Computed values

Q: What does r2SCAN+rVV10 with HSE06 band edges give for F-43m HfPdSn(110) on R-3m AgScO2(01-12), fit 2?
A: The valence offset (film less substrate) is 1.85 eV and the conduction offset (film less substrate) is -1.09 eV.

Task: estimate the r2SCAN+rVV10 with HSE06 band edges result for MoSe₂ monolayer/VN(100) (remark: this method failed a lab check: a barrier's change between two contacts, against spectra).
Answer: electron barrier 0.348 eV and hole barrier 1.46 eV

Task: estimate the r2SCAN meta-GGA result for Cd₂SeTe(110) contacted by Cr₃Si.
Answer: interface energy 2.26 J/m²

Q: What does derived from HSE06 and from an estimate of the branch point (r2SCAN) give for Pb₂O₃ [P2₁/c]?
A: The shifted height of the branch point above the conduction-band bottom is -0.343 eV.

Q: What does r2SCAN+rVV10 with HSE06 band edges give for monoclinic Ta₂O₅(110) contacted by rhombohedral Pt₃Te₄(0001) (remark: this method failed a lab check: a barrier's change between two metals on one substrate)?
A: The electron barrier is 2.60 eV and the hole barrier is 2.09 eV.

Q: What does r2SCAN+rVV10 give for the cubic BeTe(110)/orthorhombic Bi₂MoO₆(100) interface?
A: The work of separation is 1.14 J/m², the shortest distance across is 1.56 Å and the interface dipole is 0.545 eV.

Q: What does r2SCAN+rVV10 with HSE06 band edges give for Fm-3m K2PtCl6(100) on I-42d CuInSe2(110), fit 2?
A: The valence offset (film less substrate) is -2.30 eV and the conduction offset (film less substrate) is -0.115 eV.

Q: What does r2SCAN+rVV10 with HSE06 band edges give for F-43m BN(110) on P63/mmc MoTe2(0001), fit 2?
A: The valence offset (film less substrate) is -2.92 eV and the conduction offset (film less substrate) is 1.67 eV.

Q: What does r2SCAN+rVV10 with HSE06 band edges give for orthorhombic Ge₂ON₂(110) on a cubic SiGe(110) substrate?
A: The valence offset (film less substrate) is -2.67 eV and the conduction offset (film less substrate) is 0.778 eV.

Task: estimate the r2SCAN+rVV10 result for the cubic Nb₃Pt(110)/rhombohedral RbYS₂(10-14) interface.
Answer: shortest distance across 2.50 Å and interface dipole 1.13 eV

Task: estimate the r2SCAN+rVV10 with HSE06 band edges result for tetragonal AgInS₂(101) on a monoclinic HfSe₃(10-1) substrate.
Answer: valence offset (film less substrate) -0.882 eV and conduction offset (film less substrate) -0.255 eV

Q: What does r2SCAN+rVV10 give for the hexagonal AlN(10-10)/orthorhombic AlGaN₂(010) [wurtzite (10-10)] interface?
A: The work of separation is 4.61 J/m², the shortest distance across is 1.89 Å and the interface dipole is -0.391 eV.

Q: What does r2SCAN+rVV10 with HSE06 band edges give for rhombohedral MgAl₂Se₄(0001) contacted by orthorhombic NiSb₂(010) (remark: this method failed a lab check: a barrier's change between two metals on one substrate)?
A: The electron barrier is 1.05 eV and the hole barrier is 0.910 eV.

Task: estimate the r2SCAN+rVV10 with HSE06 band edges result for Fm-3m Pt(111) on Pnna SnWO4(010) (remark: this method failed a lab check: a barrier's change between two metals on one substrate).
Answer: electron barrier 0.792 eV and hole barrier 0.986 eV

Q: What does r2SCAN+rVV10 give for the hexagonal Tm(10-10)/tetragonal PrSF(001) interface (remark: this method failed a lab check: work of separation)?
A: The work of separation is 1.58 J/m².

Q: What does r2SCAN+rVV10 give for Pm-3m RuAl(110) on I-42d CuGaTe2(110)?
A: The shortest distance across is 2.40 Å and the interface dipole is 0.495 eV.

Task: estimate the HSE06+SOC result for InAs₁₋ₓPₓ (x = 0.1875)/InₓGa₁₋ₓP (x = 0.9375) on InP(001).
Answer: electron barrier from the first layer into the second 0.382 eV, hole barrier from the first layer into the second 0.472 eV, theoretical first layer's gap 0.511 eV and theoretical second layer's gap 1.36 eV

Q: What does r2SCAN+rVV10 give for Im-3m K(100) on Fm-3m KH(100) (remark: this method failed a lab check: work of separation)?
A: The work of separation is 0.108 J/m².

Q: What does r2SCAN meta-GGA give for HfSi₂O₆ [C2/c]?
A: The net moment is 0.00 μB per atom.

Q: What does r2SCAN+rVV10 with HSE06 band edges give for monoclinic Ga₄GeO₈(001) on a cubic InP(110) substrate?
A: The valence offset (film less substrate) is -2.61 eV and the conduction offset (film less substrate) is 0.258 eV.

Task: estimate the dielectric-dependent PBE0 result for a-Sc₀.₆B₀.₄O₁.₅ on top of 4H-SiC (remark: a learned potential made the glass).
Answer: theoretical insulator gap 7.00 eV

Q: What does r2SCAN+rVV10 with HSE06 band edges give for ScOBr on CdI2?
A: The electron barrier from the lower sheet into the upper is 0.260 eV.

Task: estimate the r2SCAN+rVV10 result for the trigonal Sb₂Te(0001)/cubic TiC(100) interface.
Answer: work of separation 0.573 J/m², shortest distance across 2.31 Å and contact potential -0.396 eV

Task: estimate the r2SCAN+rVV10 result for Fd-3m PrMg2(110) on Im-3m W(110).
Answer: work of separation 2.99 J/m², shortest distance across 2.71 Å and contact potential -1.39 eV

Task: estimate the r2SCAN+rVV10 with HSE06 band edges result for trigonal TiS₂(0001) contacted by hexagonal MoP(10-11) (remark: this method failed a lab check: a barrier's change between two metals on one substrate).
Answer: electron barrier 0.237 eV and hole barrier 0.377 eV

Task: estimate the r2SCAN+rVV10 result for the hexagonal AlTi₄N₃(0001)/cubic TiN(100) interface.
Answer: work of separation 3.06 J/m², shortest distance across 2.13 Å and contact potential 2.07 eV

Task: estimate the r2SCAN meta-GGA result for CsCl-type CaCd.
Answer: energy given off on taking up solid Al 0.35 eV per Al atom and mass that the first step takes up as Al 17.7 %

Task: estimate the r2SCAN+rVV10 result for I-4 Ni3P(101) on Pmmn Cu3Al(100).
Answer: work of separation 3.27 J/m², shortest distance across 2.26 Å and contact potential 0.0866 eV

Q: What does r2SCAN+rVV10 with HSE06 band edges give for hexagonal MoTe₂(0001) on an orthorhombic PbZrO₃(011) substrate?
A: The valence offset (film less substrate) is 1.64 eV and the conduction offset (film less substrate) is -0.686 eV.

Q: What does r2SCAN+rVV10 with HSE06 band edges give for cubic ThO₂(110) contacted by hexagonal LaGa₂(10-12), lattice match 2 (remark: this method failed a lab check: a barrier's change between two metals on one substrate)?
A: The electron barrier is 1.65 eV and the hole barrier is 4.38 eV.

Task: estimate the r2SCAN+rVV10 with HSE06 band edges result for cubic Si(100) on a tetragonal BaO₂(001) substrate.
Answer: valence offset (film less substrate) 3.66 eV and conduction offset (film less substrate) 0.923 eV

Task: estimate the r2SCAN+rVV10 with HSE06 band edges result for cubic RbF(100) contacted by tetragonal NbP(103) (remark: this method failed a lab check: a barrier's change between two metals on one substrate).
Answer: electron barrier 2.94 eV and hole barrier 4.81 eV